Calculated properties

| Crystal | System | Method | Remark | Result |
|---|---|---|---|---|
| H-terminated Si(110) (one H per surface Si atom) | etch step (*Si)(*SiH)2SiH + F2(g) → (*Si)(*SiH)2SiF + HF(g) (F2 replacing H), 1.25 nm² surface cell | HSE06-D3(BJ)//r²SCAN+rVV10 with a ωB97M-V cluster correction | not checked against measurements; the molecule's second half may instead land elsewhere or escape | relative energy of the adsorbed product state (separated reactants = 0) -6.83 eV; desorption energy of the gas-phase product 0.10 eV |
| Mo(110) covered by half a monolayer of O in threefold hollows, (2×1) ordered | etch step *Mo + *OH + HF(g) → *Mo-F + H2O(g) (HF turning OH into H2O; once the site has reacted with 1 HF), 1.12 nm² surface cell | rev-vdW-DF2//r²SCAN+rVV10 | not checked against measurements | minimum ΔE_rxn over the sites sampled (separated reactants → separated products) 0.14 eV |
| reaction W(C6H6)2* + O* → W(C6H6)* + cyclo[CH(O)CHCHCHCHCH]* on W(110) | - | rev-vdW-DF2 | this method puts whole depositions too far uphill; an adsorbate's ring lies on the surface, and has nearly left its metal | reaction energy with each species adsorbed separately -2.50 eV |
| surface reaction Al(CH₃)₂BrCl* + ZrBr₃* → Zr(CH₃)Br₃* + Al(CH₃)BrCl* on Al-terminated D0_23-ZrAl₃(110) | - | RPBE//rev-vdW-DF2 | this method puts whole depositions too far uphill | reaction energy with each species adsorbed separately -0.52 eV |
| NH₃(ads) → NH₂(ads) + H(ads) on Rh(111) at a PF₃ precoverage of 3.0 nm⁻² | surface cell area 1.01 nm² | rev-vdW-DF2 | not checked against measurements | reaction energy with each species adsorbed separately 0.22 eV |
| step TiI* + H* → Ti* + HI* on the Si/Ti-terminated Ti₅Si₃(0001) surface | - | r²SCAN+rVV10//rev-vdW-DF2 | this method puts whole depositions too far uphill; run without spin, with rev-vdW-DF2's change with spin added; the program warned about an electronic state | reaction energy with each species adsorbed separately 3.29 eV |
| RuCl(CO)₂(ads) → RuCl(CO)(ads) + CO(ads) on mixed-terminated (Al/Ru) RuAl(110) | - | rev-vdW-DF2 | this method puts whole depositions too far uphill | reaction energy with each species adsorbed separately -0.11 eV |
| decomposition of NH₃* to NH₂* + H* over Ir(111) in the presence of coadsorbed cyclopentadienyl (Cp) at 1.2 nm⁻² | surface cell area 1.61 nm² | rev-vdW-DF2 | not checked against measurements | reaction energy with each species adsorbed separately 0.25 eV |